amorphous In-Ga-O with In:Ga = 1:5, O atom (bonded to 1 In and 2 Ga at 1.81 to 2.14 Å), quenched, defect-free, sample ID 3 | r²SCAN (remark: such values missed their lab check; a learned potential made the glass) | oxygen-17 quadrupolar coupling C_Q: 4.86 MHz | asymmetry parameter η of the electric field gradient tensor: 0.30
amorphous In-Ga-O with In:Ga = 3:1, O atom (bonded to 3 In; to 3 In and 1 Ga without the defect; 2.39 Å from the defect) at interstitial H (charge +1; as a hydroxyl; nearest metals Ga at 2.5 Å, In at 2.5 Å, In at 2.6 Å, In at 2.6 Å and In at 3.1 Å) | r²SCAN (remark: such values missed their lab check; a learned potential made the glass) | oxygen-17 quadrupolar coupling C_Q: 3.83 MHz | asymmetry parameter η of the electric field gradient tensor: 0.84